polar orthorhombic (Pca21) HfO2 with Ce on 6.25% of the cation sites, (001) film at +3% biaxial strain, one quasi-random Hf30Ce2O64 cell, uniform polarization reversal with the polar and spacer layers swapping roles by DFT (LDA) (remark: the same calculation in r2SCAN+rVV10 missed its lab check; real films switch at far lower fields) → intrinsic Ec from the steepest slope of the path (forward) 28.6 MV/cm, intrinsic coercive field from the maximum slope of the switching path, backward 29.5 MV/cm
InGaZnO4 (amorphous), Ga atom (bonded to 5 O; 3.96 Å from the defect) at an O vacancy with one H 4.0 Å away (charge -1; as H on metal; the missing O was bonded to 1 In, 1 Ga and 1 Zn; the metals nearest to the vacant site are Ga at 1.4 Å, In at 1.7 Å, Zn at 2.2 Å, Zn at 3.3 Å and In at 3.5 Å) by DFT-r2SCAN (remark: not checked against measurements; a learned potential made the glass; metals trap two of the electrons, and in HSE06 such forms are almost never as stable as charge +1; without the cell's charged background, about 0.2 eV higher per unit of positive charge; with the core hole its sign may differ) → initial-state chemical shift of the Ga 1s binding energy from its mean in the defect-free film -0.60 eV, Ga 1s binding energy shift without final-state effects, relative to the same atom in the absence of the defect 0.08 eV
transition state for the gas-phase ligand-exchange reaction SnH2Cl2 + AlH3 → SnH3Cl + AlH2Cl, singlet path by ωB97X-D3(BJ) → r_Al–Cl (forming bond) 2.23 Å, Mayer bond order of the forming Al-Cl bond 0.75
a free-standing (011) film of 8 cation layers cut from polar orthorhombic (Pca21) ZrO2, polar axis c, with 1 HF taken up on each face per 38 Å² cell by r²SCAN+rVV10 (remark: not checked against measurements; includes the effect of the field from its faces' net charge; the bare film is only metastable; it may have no barrier to the lower form; only metastable) → adsorption energy per HF relative to the bare film (negative if favorable) -2.561 eV
monoclinic (P21/c) HfO2 with La on 6.25% of the cation sites and W on 3.12% of the cation sites, stress-free, one quasi-random Hf29La2WO64 cell by DFT-HSE06 (remark: not checked against measurements) → mean electronic dielectric constant 4.31
low-cristobalite SiO2(101) carrying 4.9 single (Q³) SiOH groups per 100 Å², reaction In-O-H* + ZnEt2 → In-O-ZnEt* + C2H6 (next cycle's ligand exchange; following O-H* + InMe3 → O-InMe2* + CH4 and then O-InMe2* + H2O → O-InMe(OH)* + CH4 and then O-InMe(OH)* + H2O → O-In(OH)2* + CH4; the grafted In is bonded to one O and one OH of the surface), 1.63 nm² cell by r²SCAN+rVV10 (remark: other bonds change too; the starting surface has a lower form) → zero-point vibrational energy (ZPVE) correction to the energy of reaction, from separated reactants to separated products 0.08 eV
amorphous gallium zinc oxide with an atomic Ga:Zn ratio of 5:1, Zn atom (neighbours O at 1.99, 2.01, 2.04, 2.06 and 2.36 Å; nearest metal Ga at 2.97 Å; 3.09 Å from the defect) at interstitial H (charge +1; as a hydroxyl; nearest metals Ga at 2.4 Å, Ga at 2.4 Å, Ga at 2.5 Å, Ga at 2.9 Å and Zn at 3.1 Å) by LAK ΔSCF on r²SCAN geometries (remark: not checked against measurements; a learned potential made the glass; without the cell's charged background, about 0.2 eV higher per unit of positive charge) → ΔBE(Zn 2p) relative to the Zn mean in the defect-free film 0.23 eV
wurtzite ZnO with Cd on 8.33% of the cation sites, (0001) film at +3% biaxial strain, one quasi-random Zn44Cd4O48 cell by r²SCAN+rVV10 (remark: this method missed its lab check) → ion-clamped dielectric constant perpendicular to c 4.65, εzz^∞ (z ∥ c) 4.57
Ge atom inserted into amorphous SiOCN containing 11% H, charge 0, mean over cells by DFT-r2SCAN (remark: the glass is a bond-switching model) → Bader charge of germanium (Ge) at the beginning of the diffusion hop 0.86 e, total spin magnetic moment at the initial NEB endpoint 0.0 Bohr magnetons, minimum Ge–neighbour separation at the beginning of the migration path 1.72 Å, elastic strain energy of the glass network at the start of migration 4.27 eV
bixbyite Y2O3(111) fluorinated to 3.1 bridge-bonded F atoms nm⁻², C atom (in C2H3O2; bonded to 2 O and C) of reacted acetic acid (split into C2H3O2 (on Y) and H (on O)), coverage 0.52 per nm² by HSE06 ΔSCF on r²SCAN+rVV10 geometries (remark: its lab check passed, but had no case like this; other products may be lower; less sure, as electrons probably drifted into a level that the hole pulls down) → C 1s binding energy (referenced to the vacuum level of the adsorbate-free surface, calibrated to one measured line) 293.84 eV
hydroxylated α-Al2O3(0001), with 15.3 bridging OH per nm², band of the O-H stretch of hydrogen-bonded OH bonded to two Al and Ru (one mode per cell) at the reacting site after the step Ru(dmbd)(CO)3 → Ru(dmbd)(CO)2* + CO (dmbd = 2,3-dimethylbutadiene), 1.4 nm² cell by r²SCAN+rVV10 (remark: not checked against measurements; the product may have lower forms) → infrared intensity I⊥ (per cell, field perpendicular to the surface plane) 18 km/mol
the reaction SiH3CH3* → SiH2CH3* + H* on Si-terminated MnP-type RhSi(011) (axes b < a < c) precovered with 10.1 F per nm², 1.58 nm² cell by optB88-vdW//rev-vdW-DF2 (remark: the same calculation in rev-vdW-DF2 missed its lab check on clean surfaces' barriers; the layer has a lower arrangement that the search missed; the surface itself rearranges; counts from the reactant's rearranged layer; may include a further rebuilding of the surface; the barrier may be too low, as DFT didn't follow the whole path; it binds differently on the clean surface) → transition-state energy relative to that on the clean surface, both referenced to the gas phase -0.17 eV
gas-phase reaction Ir2Cl6 → 2 IrCl3 by optB88-vdW//PBE0-D3(BJ) (remark: not checked against measurements; an entropy counts only the lowest spin's states; a ground state's spin is unsure) → ΔH_298 of dissociation 247.4 kJ/mol
wurtzite AlN in P63mc, Sb on N's site, net spin 0 μB at charge +4 and 1 μB at charge +3, in a metastable form at charge +3 by DD-r²SCAN + one-dimensional multiphonon theory with HSE06 coupling (remark: one charge is never the lowest (negative U); the spin is unsure; a lower electronic state was found; an unsure charge correction; the repulsion is overstated; depends on where the coupling is taken; such values missed their lab check badly, and real capture can be far faster) → direct multiphonon hole capture cross-section at room temperature, charge state +3 7.4e-22 cm²
Ge(111), with one H on each top Ge atom, etch step (*Ge)GeF3 → *GeF + GeF2(g) (GeF2 leaving), 1.25 nm² cell by r²SCAN+rVV10 (remark: so low a frequency is only rough) → lower bound on the magnitude of the TS imaginary frequency 141 cm⁻¹
cubic rhodium in Fm-3m, V on Rh's site at the 1/2⟨110⟩ edge dislocation, Burgers vector 1/2⟨110⟩, line along ⟨112⟩, glide plane (111), one defect per 9.3 Å of line by DFT-PBEsol (remark: the same calculation in r2SCAN missed its lab check in other metals) → binding energy to the dislocation (positive = attractive) 0.17 eV